Computed values

Task: estimate the RPBE on r2SCAN+rVV10 geometries result for one Co atom on free-standing monolayer h-BN with a six-atom hole (one ring) whose 6 rim atoms each carry one H (remark: not checked against measurements; assumes that the spin changes freely).
Answer: energy barrier for passing through the monolayer from the landing site 0.12 eV

Task: estimate the r2SCAN+rVV10 result for one Re atom on suspended single-layer 1H-WSe2 with two vertically aligned Se vacancies, one per face (remark: not checked against measurements; leaving the opening costs more).
Answer: energy barrier for passing through the monolayer from the landing site 1.15 eV and cross-layer diffusion barrier from the global-minimum site 1.33 eV

Task: estimate the r2SCAN+rVV10 result for a single Ni atom on free-standing 1H-MoS2 monolayer with a double O_S substitution at one S column (remark: not checked against measurements; assumes that the spin changes freely).
Answer: energy barrier for passing through the monolayer from the landing site 3.53 eV

Task: estimate the RPBE on r2SCAN+rVV10 geometries result for one Al atom on free-standing pristine hexagonal bilayer SiO2 (remark: not checked against measurements).
Answer: energy barrier for passing through the monolayer from the landing site 1.55 eV

Task: estimate the HSE06+rVV10 on r2SCAN+rVV10 geometries result for single Nb atom on freestanding pristine monolayer 1T-ZrS2 (remark: not checked against measurements).
Answer: energy barrier for passing through the monolayer from the landing site 2.59 eV

Task: estimate the rev-vdW-DF2 on r2SCAN+rVV10 geometries result for lone silver atom on a free-standing one-layer 1H-WS2 membrane with one missing S atom in the top face (remark: not checked against measurements).
Answer: ΔE‡ for downward passage through the sheet, relative to the landing site on the upper face 6.83 eV and energy barrier for penetration through the sheet from below, measured from the landing site 5.44 eV

Task: estimate the RPBE on r2SCAN+rVV10 geometries result for one Mg atom on suspended single-layer 1T-PtSe2 with a closest-spaced pair of V_Se, one per face (remark: not checked against measurements; leaving the opening costs more).
Answer: energy barrier for passing through the monolayer from the landing site 1.08 eV

Task: estimate the HSE06+rVV10 on r2SCAN+rVV10 geometries result for one Pb atom on free-standing monolayer 1T-ZrS2 with two S vacancies, one in each face and as close as they can be (remark: not checked against measurements; may not be converged; the empty opening is metastable; assumes that the spin changes freely).
Answer: energy barrier for passing through the monolayer from the landing site 0.75 eV